DFT results

Compound, Symmetry, System, Functional, Remark, Result
an isolated pair of neutral Ni and Cu atoms, -, "lowest electronic state found, relative to the separate atoms", scalar-relativistic ωB97M-V, not checked against measurements, V(r = 1.2 Å) 30.77 eV; V(r = 1.3 Å) 18.52 eV; V(r = 1.4 Å) 10.86 eV; V(r = 1.5 Å) 6.065 eV; V(r = 1.6 Å) 3.028 eV; V(r = 1.8 Å) -0.176 eV
the gas-phase reaction ZrI4 + NH3 → ZrI3(NH2) + HI, -, -, transition-state theory on ωB97M-V//PBE0-D3(BJ), not checked against measurements; the barrier from the reactants' complex may be much higher, "log10(k_obs/s⁻¹) under pseudo-first-order conditions, 100 Pa co-reactant, 200 °C -4.8; log10(k_obs/s⁻¹) under pseudo-first-order conditions, 100 Pa co-reactant, 300 °C -3.3; log10(k_obs/s⁻¹) under pseudo-first-order conditions, 100 Pa co-reactant, 400 °C -2.3"
clean Ru(0001) surface, -, "(2,4-dimethylpentadienyl)(ethylcyclopentadienyl)ruthenium adsorbed on a full inhibitor layer of trimethoxy(propyl)silane (bound by Si(nPr)(OMe)3 → SiC6H15O3* + ½ H2; 1.9 per nm²), 1.57 nm² cell", transition-state theory on r2SCAN+rVV10, not checked against measurements; with estimated vibrations, "molecular desorption activation energy from the local Arrhenius slope at 250 °C 0.65 eV; base-10 logarithm of the Arrhenius A factor for non-dissociative desorption in s⁻¹ at 250 °C 18.9; 150 °C rate constant for desorption as the intact molecule, as log10(k/s⁻¹) 11.2; 250 °C rate constant for desorption as the intact molecule, as log10(k/s⁻¹) 12.7"
"amorphous multicomponent oxide with In, Ga and Zn cations in a mole ratio of 4:2:3", -, "In atom (neighbours O at 2.19, 2.19, 2.20, 2.23 and 2.24 Å; H at 1.83 Å; nearest metal Ga at 2.95 Å; 1.83 Å from the defect) at an O vacancy holding one H (charge -1; as H on metal; the missing O was bonded to 3 In; nearest metals In at 1.4 Å, In at 2.1 Å, In at 2.3 Å, Zn at 2.9 Å and Zn at 3.3 Å)", r2SCAN ΔSCF, "not checked against measurements; a learned potential made the glass; it may ionize in a larger cell; metals trap two of the electrons, and in HSE06 such forms are almost never as stable as charge +1; without the cell's charged background, about 0.2 eV higher per unit of positive charge", In 3d XPS binding energy shift vs. the mean over In atoms in the defect-free film -0.28 eV
4H-silicon carbide, #186, "Be substituting for C, on the quasi-cubic site of C, net spin 1 μB at charge -1 and 0 μB at charge -2", HISS + one-dimensional multiphonon theory with HSE06 coupling, "the same atoms are lower as another defect; such values missed their lab check badly, and real capture can be far faster", "direct non-radiative multiphonon capture cross-section for electrons at 300 K, defect initially in charge state -1 3.7e-21 cm²"
"C at the Σ3 STGB (boundary plane (111), tilt axis [11̄0]) in bcc W", -, "interstitial, 5.75 solute atoms per nm²", r2SCAN + Landauer transport, this method missed its lab check on pure metals' clean boundaries; the functionals differ widely on the added resistance; may not be converged, change in specific resistance relative to the clean grain boundary 0.53 fΩ m²; Sharvin-corrected specific resistance 2.00 fΩ m²; mean electron reflection probability 62.8 %; Landauer conductance per unit area 0.3134 ×10¹⁵ S/m²
N-decorated O vacancy near the interface of amorphous Al₂O₃ on amorphous InGaZn₄O₇, -, 0.2 Å into the amorphous Al2O3 from interface 1, TASK, one site in one model; the glass itself may hold the carrier; includes a wider rearrangement of the stack; the same calculation in HSE06 missed its lab check, "Et − Ev (+2/+1), a-InGaZn₄O₇ 0.28 eV"
RP-phase Sr₂ZrO₄, -, stress-free, DFT-LDA, not checked against measurements, energy relative to 1 perovskite SrZrO3 + 1 rock-salt SrO 133.6 meV per formula unit
sinoite (disilicon dinitride oxide), -, "Si vacancy, charge 0, atom: N with 2 N at 1.30 to 1.33 Å, part of the defect", DFT (r2SCAN), the vacancy's electrons may be shared out unevenly, net Bader charge on N in the ground state 0.02 e; Bader charge difference Δq of N (defective minus pristine crystal) 2.33 e
bare Rh(111), -, "N atom (bonded to 2 C and Hf, and to Rh of the surface; one of 3 alike) of intact adsorbed Hf(NMe2)4, coverage 1.01 per nm²", RPBE ΔSCF on r2SCAN+rVV10 geometries, "its lab check passed, but had no case like this", N 1s XPS peak position on a Fermi-referenced binding-energy scale calibrated with one measured line 398.56 eV
copper, #225, "Si-H pair (Si on Cu's site and interstitial H), 108-site supercell, 3.16 Å apart, sharing 3 host neighbours, H beside 6 Cu", DFT (r2SCAN), -, d_min(H-Cu) 1.82 Å
SiI(CH₃)₃(ads) → SiI(CH₃)₂(ads) + CH₃(ads) on Mo(110), -, -, harmonic transition-state theory on optB88-vdW//rev-vdW-DF2, "the same calculation in rev-vdW-DF2 missed its lab check on barriers; the path may rise further; only an estimate, as no saddle converged; further bonds break past the saddle", log10 of the forward rate coefficient in s⁻¹ at 200 °C 6.2; log10 of the forward rate coefficient in s⁻¹ at 300 °C 7.5; log10 of the forward rate coefficient in s⁻¹ at 400 °C 8.3; log₁₀ of the surface reaction probability per collision from the gas phase at 300 °C 0.0
orthorhombic tantalum(V) nitride, -, "C substituting for N, on the 4c site with 4 Ta neighbours at a mean 2.14 Å", DD-RSH-CAM, an unsure finite-size correction; this method missed its lab check, (+5/−1) thermodynamic transition level above the valence band edge 1.33 eV; (+5/−1) thermodynamic transition level below the conduction band edge 0.97 eV
zinc-blende GeSi, #216, Cu substituting for Ge, hybrid DFT (HSE06), this method missed its lab check on levels, "ZPL position for hole capture by a center of charge -2 0.66 eV; E_rel (h⁺ capture at q = -2) 0.12 eV; ⟨ħω⟩ (h⁺ capture, initial q = -2) 36 meV; S (Huang–Rhys, lower bound) for h⁺ capture at q = -2 3.2; classical NMP hole-capture barrier (initial charge state -2) 0.63 eV; PL peak position for radiative hole capture by the -2 charge state 0.54 eV"
an isolated pair of neutral Be and Sr atoms, -, "lowest electronic state found, relative to the separate atoms", scalar-relativistic MP2, not checked against measurements, V(r = 0.8 Å) 95.83 eV; V(r = 0.9 Å) 64.46 eV; V(r = 1 Å) 43.58 eV; V(r = 1.1 Å) 29.82 eV; V(r = 2.2 Å) 2.124 eV; V(r = 2.4 Å) 1.394 eV
"amorphous multicomponent oxide with In, Ga and Zn cations in a mole ratio of 3:1:1", -, "In atom (bonded to 6 O; to 5 O without the defect; 3.97 Å from the defect) at an O vacancy (charge +2; the missing O was bonded to 2 In and 2 Zn; nearest metals Zn at 2.2 Å, In at 2.4 Å, In at 2.5 Å, Zn at 2.7 Å and Ga at 3.4 Å)", LAK on r2SCAN geometries, "such values missed their lab check, which had only other elements; a learned potential made the glass", quadrupole coupling constant C_Q of ¹¹⁵In -252 MHz
H adatom on Si-terminated HfSi(210) (lattice parameters b < c < a), -, -, RPBE//rev-vdW-DF2, the same calculation in rev-vdW-DF2 missed its lab check, formation energy relative to H₂(g) -0.07 eV
attack by the O atom of aqueous NH₂OH on SiO₂ (modeled by the Si(OSiH₃)₂(OH)-OSiH₃ cluster) with rupture of the Si–O bond, -, "3 further explicit waters, etchant at 1 mol/L, associative path", ωB97M-V/SMD//B3LYP-D4, "this method missed its lab check; in ωB97M-V/SMD it lies below a neighboring minimum, so is no barrier from that side", "ΔG of TS2 vs. separated reactants (H transfer, 25 °C) 87.1 kJ mol⁻¹; free energy at 25 °C of the third activated complex (cleavage of the Si-O bond) with the separated reactants taken as zero 82.5 kJ mol⁻¹"
W on S's site beside a vacancy of S across the layer in free-standing monolayer 2H-WS2, -, -, hybrid DFT (HSE06), such values missed their lab check, (+2/+1) thermodynamic transition level above the valence band edge -0.48 eV; (+2/+1) thermodynamic transition level below the conduction band edge 2.84 eV; ε(+2/+1) vs. vacuum -6.59 eV; (+1/0) thermodynamic transition level above the valence band edge 0.60 eV; (+1/0) thermodynamic transition level below the conduction band edge 1.76 eV; ε(+1/0) vs. vacuum -5.51 eV
"methylated amorphous SiO2 (a model of SiOCH), with 2.8 Si-CH3 and 1.4 OH per nm², carrying the product of O-H* + Mo(NtBu)2(NMe2)2 → O-Mo(NtBu)2(NMe2)* + HNMe2", -, "reaction Mo(NtBu)2(NMe2)* + H2 → MoH(NtBu)2* + HNMe2, 1.45 nm² cell", r2SCAN+rVV10, one patch of a glass that a learned potential made; the reference surface relaxed to a lower form; the slab may have a lower form, bond distance of the new Mo-H bond in the final state 1.70 Å
hafnia, #137, interstitial F, DD-RSH-CAM, -, "d_min(F–Hf), q = +4 2.02 Å; d_min(F–Hf), q = +3 2.02 Å; d_min(F–Hf), q = +1 2.10 Å; d_min(F–O), q = -1 2.36 Å"
product complex of the gas-phase reaction Hf(CH3O)(MeCp)2(CH3) + SiH(NH2)3 → HfH(CH3O)(MeCp)2 + Si(CH3)(NH2)3, -, singlet; second reactant: a molecular model of a hydride on nitride; surface modeled: silicon nitride, ωB97X-D3(BJ), -, Hf-C bond length (bond that breaks during the reaction) 4.48 Å; Mayer bond order of the Hf–C bond broken in the reaction 0.00; Si-H bond length (bond that breaks during the reaction) 3.72 Å; Mayer bond order of the Si–H bond broken in the reaction 0.00; Hf–H distance (bond formed in the reaction) 1.85 Å; Mayer bond order of the new Hf–H bond made by the reaction 0.94
boron arsenide, #216, "inclusion of four hexagonally stacked layers on (111), both faces together", DFT (r2SCAN), not checked against measurements, planar fault energy 139 mJ/m²; unrelaxed fault energy 156 mJ/m²
"AlN(0001), with OH on three in four of the top Al atoms and H2O on the rest", -, "surface O atom (bonded to 2 H and Al; donating an H bond to Cl, donating an H bond to O; 0.1 Å below the adsorbate-free surface's top heavy atom) beside reacted HfCl4 (split into Cl3Hf (on O) and Cl (with no bond to the surface)), coverage 1.00 per nm²", PBEsol ΔSCF on r2SCAN+rVV10 geometries, "its lab check passed, but had no case like this; the slab has an unscreened polarization field; the surface is metastable, as it has a lower form; the slab's own field lowers the top's lines by roughly 0.55 eV against the substrate's; other products may be lower", O 1s core-electron binding energy (CEBE) from the adsorbate-free substrate's vacuum level on a scale anchored to one measured line 537.04 eV
yttrium monosilicide, #63, 0.2 at.% excess Si, r2SCAN + dilute-defect thermodynamics, this method missed its lab check on diffusion in compounds; a lower path may exist, "apparent activation energy for a-axis diffusion by the Si vacancy mechanism at 300 °C, vacancy formation plus migration 7.64 eV; effective activation energy for diffusion along a via the Si antisite-vacancy pair at 300 °C (formation + migration) 2.00 eV; effective Ea of diffusion by the divacancy mechanism at 300 °C, a direction, sum of formation and migration energies 5.47 eV; total effective diffusion barrier (formation + migration) for Si_i along [100] at 300 °C 3.03 eV"
an O vacancy near the interface of amorphous Al2O3 on amorphous InGa3Zn2O8, -, "3.1 Å into the amorphous Al2O3 from interface 2, at a site bonded to 3 Al", hybrid DFT (HSE06), one site in one model; this method missed its lab check, "isotropic hyperfine coupling constant A_iso of the 27Al nucleus with the most spin density, charge state +1 521.9 MHz"
amorphous gallium zinc oxide with an atomic Ga:Zn ratio of 5:1, -, "Ga atom (neighbours O at 1.83, 1.89 and 1.90 Å; H at 1.57 Å; nearest metal Ga at 3.00 Å; 1.57 Å from the defect) at an O vacancy holding one H (charge 0; as H on metal; the missing O was bonded to 3 Ga; nearest metals Ga at 1.7 Å, Ga at 2.2 Å, Ga at 2.4 Å, Ga at 3.1 Å and Zn at 3.5 Å)", HSE06 on r2SCAN geometries, a learned potential made the glass; this form is never the stable one in HSE06, s-projected atomic spin population (PAW sphere) -0.006 electrons; on-site p spin magnetisation within the PAW radius 0.005 electrons; local d spin magnetization in the PAW sphere 0.012 electrons
Rh on Zr's site in amorphous ZrB2, -, mean over sites, RPBE on r2SCAN geometries, not checked against measurements; a learned potential made the glass; sites were chosen for an easy hop of the host's atom, vacancy exchange barrier with a neighboring Zr vacancy 1.22 eV
the aqueous cleavage of the Si-H bond of Si(OSiH3)3-H (a cluster model of silicon's native oxide) by water (helped by H3PO4), -, "3 further explicit waters, etchant at 1 mol/L, an alternative to the lowest path found, associative path", r2SCAN-D4/SMD//B3LYP-D4, this method missed its lab check, Gibbs free energy barrier at 25 °C (largest rise from the reactants or any preceding minimum) 88.4 kJ mol⁻¹
pristine TiN(100), -, "reaction MoCl5 → MoCl4* + Cl* at a full inhibitor layer of methanethiol (bound by MeSH → CH3S* + ½ H2; 6.2 per nm²), less one molecule per cell,, 1.78 nm² cell, gas at 10 Pa", transition-state theory on rev-vdW-DF2//r2SCAN+rVV10, "not checked against measurements; from a constrained structure, not a true saddle; its electronic state is in doubt; other bonds change too; the adsorbed precursor is ionized, so this holds only at about one per cell; the product can fall back, so it assumes a further step that takes 1 s; the rate leaves out the wait in a deeper state, so may be far too fast; the top may be a constrained point on the way into the layer; with estimated vibrations", "base-10 logarithm of the per-site net rate in s⁻¹ at 250 °C, assuming no competing reactions 1.3; base-10 logarithm of the per-site net rate in s⁻¹ at 400 °C, assuming no competing reactions -2.3; base-10 logarithm of the per-site net rate in s⁻¹ at 550 °C, assuming no competing reactions -4.6"
beta-gallium(III) oxide, #12, "Y substituting for Ga, octahedral Ga site, neutral, 1e20 defects/cm³, axes b < c < a", PBEsol (partly with r2SCAN force constants) + T-matrix and Boltzmann transport, the same calculation in r2SCAN missed its lab check, "κL along a at 300 K 10.5 W/m·K; κph (∥ b, T = 300 K) 17.6 W/m·K; phonon thermal conductivity normal to the (001) plane at 300 K 13.3 W/m·K"
amorphous InGaZnO4 (cooled at 3 K/ps), -, "O atom (neighbours Ga at 1.86 Å (which has 5 O), Zn at 1.88 Å (5 O), In at 2.10 Å (6 O), Zn at 2.15 Å (5 O)), defect-free, quenched sample 3, 1 eV broadening, energy scale calibrated to ZnO's measured peak", r2SCAN with a full core hole, not checked against measurements; a learned potential made the glass, "O K-edge absorption cross section at the 1st of 3 peaks 0.90 Mb; σ_peak (O K-edge, 2nd of 3 peaks) 0.81 Mb; oxygen K-edge X-ray absorption cross section at peak 3 of 3 0.98 Mb"